DFT results

Within DFT-r2SCAN, the (11-20) surface of Fe5Ge (P-3m1) (6.0 Å film) is found to have a magnetic moment per atom of 2.3 Bohr magnetons per atom.

Al4Cu2Fe (0001) (R-3m) (19.7 Å slab) was studied in DFT-r2SCAN, where its magnetic moment per atom equals 0.2 Bohr magnetons per atom.